Computed values

1. NiO5Sr3 (P-1): r2SCAN+U (remark: the magnetic order is undecided) highest magnetic moment on any atom 0.95 μ_B, saturation magnetization 0.05 T, modulus of the electron spin polarization P(E_F) 100 %, energy gain of the FM state over the most stable alternative spin configuration 1 meV per magnetic atom
2. AgCoRuScSr (P-1): r2SCAN meta-GGA (remark: the magnetic order is undecided) highest magnetic moment on any atom 2.06 μ_B, saturation magnetization 0.22 T, modulus of the electron spin polarization P(E_F) 17 %
3. NiS5Si2 (Pmma): r2SCAN+rVV10 highest magnetic moment on any atom 1.43 μ_B, saturation magnetization 0.00 T, energy gain of the FM state over the most stable alternative spin configuration -18.6 meV per magnetic atom
4. FeN6Ta3 (Ia-3): r2SCAN meta-GGA highest magnetic moment on any atom 3.75 μ_B, saturation magnetization 0.00 T, energy gain of the FM state over the most stable alternative spin configuration -53 meV per magnetic atom
5. NaO5RuSi (C2/c): r2SCAN meta-GGA highest magnetic moment on any atom 1.34 μ_B, saturation magnetization 0.00 T, energy gain of the FM state over the most stable alternative spin configuration -197 meV per magnetic atom
6. As3Mn3Mo (C2/m): r2SCAN+rVV10 highest magnetic moment on any atom 3.96 μ_B, saturation magnetization 0.00 T, modulus of the electron spin polarization P(E_F) 0.00 %, energy gain of the FM state over the most stable alternative spin configuration -145 meV per magnetic atom
7. FeO6Sc3 (R3): r2SCAN+U highest magnetic moment on any atom 3.95 μ_B, saturation magnetization 0.00 T, energy gain of the FM state over the most stable alternative spin configuration -74 meV per magnetic atom
8. O5PdRuY (P21/m): r2SCAN meta-GGA highest magnetic moment on any atom 1.41 μ_B, saturation magnetization 0.00 T, energy gain of the FM state over the most stable alternative spin configuration -89 meV per magnetic atom
9. NbO4W (P21): r2SCAN meta-GGA highest magnetic moment on any atom 0.25 μ_B, saturation magnetization 0.00 T, energy gain of the FM state over the most stable alternative spin configuration -19 meV per magnetic atom
10. MnWO4(SeO3) (P-3): HSE06+D3 (remark: the magnetic order is undecided) highest magnetic moment on any atom 2.69 μ_B, saturation magnetization 0.27 T, energy gain of the FM state over the most stable alternative spin configuration 0.0 meV per magnetic atom
11. Rb2PdCr2Se4 (Fmmm): r2SCAN+rVV10 highest magnetic moment on any atom 3.31 μ_B, saturation magnetization 0.00 T, energy gain of the FM state over the most stable alternative spin configuration -96 meV per magnetic atom
12. Ba2NiO6Se (R-3m): r2SCAN+U highest magnetic moment on any atom 1.66 μ_B, saturation magnetization 0.00 T, energy gain of the FM state over the most stable alternative spin configuration -20 meV per magnetic atom
13. Fe6Ge2Mn2ReSc (P3m1): rVV10 (remark: the magnetic order is undecided) highest magnetic moment on any atom 3.06 μ_B, saturation magnetization 1.15 T, modulus of the electron spin polarization P(E_F) 22 %, energy gain of the FM state over the most stable alternative spin configuration 0.0 meV per magnetic atom
14. FeB2 (iron diboride) (R-3m): r2SCAN meta-GGA highest magnetic moment on any atom 2.12 μ_B, saturation magnetization 0.00 T, modulus of the electron spin polarization P(E_F) 0.00 %, energy gain of the FM state over the most stable alternative spin configuration -55 meV per magnetic atom
15. Ga2MnNi2Zr (P-3m1): r2SCAN meta-GGA highest magnetic moment on any atom 3.87 μ_B, saturation magnetization 0.00 T, modulus of the electron spin polarization P(E_F) 0.00 %, energy gain of the FM state over the most stable alternative spin configuration -80 meV per magnetic atom
16. FeGa2 (Fddd): r2SCAN meta-GGA highest magnetic moment on any atom 2.18 μ_B, saturation magnetization 0.00 T, energy gain of the FM state over the most stable alternative spin configuration -213.1 meV per magnetic atom